Simulation summary

Q: What does HSE06 hybrid DFT give for SrCa2In4O9 [No. 155] (remark: doubtful: the cell and its end members may not have kept one structure)?
A: The alloy formation enthalpy from the R32 parent compounds Sr3In4O9 and Ca3In4O9 is -2.556 meV atom⁻¹.

Q: What does SevenNet-0+D3(BJ) (machine-learned potential) give for Sr2CaIn4O9 [No. 155] (remark: doubtful: the cell and its end members may not have kept one structure)?
A: The alloy formation enthalpy from the R32 parent compounds Sr3In4O9 and Ca3In4O9 is 7.455 meV atom⁻¹.